Computed values

adsorbate-free β-Si3N4(10-10), N atom (in C2H6N; bonded to 2 C, and to Si of the surface) of reacted Hf(NMe2)4 (split into C6H17HfN3 (on N and Si), H (on N) and C2H6N (on Si)), 0.76 nm⁻² coverage
functional: r2SCAN ΔSCF on r2SCAN+rVV10 geometries
remark: its lab check passed, but had no case like this; other products may be lower
N 1s core ionization energy (relative to the vacuum level of the surface with no adsorbate, calibrated using one experimental peak): 404.66 eV
ΔBE(N 1s) vs. the substrate peak: 1.15 eV
initial-state contribution to the N 1s core-level shift relative to the substrate peak: 0.72 eV
final-state term of ΔEB(N 1s) relative to the substrate peak: 0.43 eV

aminated (001)-oriented monoclinic HfO2 with surface densities of 3.8 nm⁻² for bridging NH2 and 3.8 nm⁻² for bridging OH, surface N atom (bonded to 2 H and Hf, and to Sn of the adsorbate; 0.5 Å above the adsorbate-free surface's top heavy atom) beside reacted Sn(NMe2)4 (turned into C8H25N4Sn (with H from the slab, on Hf and N)), 0.95 nm⁻² coverage
functional: r2SCAN ΔSCF on r2SCAN+rVV10 geometries
remark: its lab check passed, but had no case like this; the surface is metastable, as it has a lower form; other products may be lower
N 1s core ionization energy (relative to the vacuum level of the surface with no adsorbate, calibrated using one experimental peak): 402.50 eV

silanol-terminated SiO2 (α-cristobalite, (101) face) with 4.9 single ≡Si–OH sites per nm², N atom (in H3N2Ni; bonded to 2 H, N and Ni) of the adsorbed product of the step O-Ni(acac)* + N2H4 → O-Ni(NHNH2)* + Hacac (earlier: Ni(acac)2 binds at O-H and loses acac as Hacac), 0.61 nm⁻² coverage
functional: r2SCAN ΔSCF on r2SCAN+rVV10 geometries
remark: its lab check passed, but had no case like this; the product may have lower forms
N 1s core ionization energy (relative to the vacuum level of the surface with no adsorbate, calibrated using one experimental peak): 407.92 eV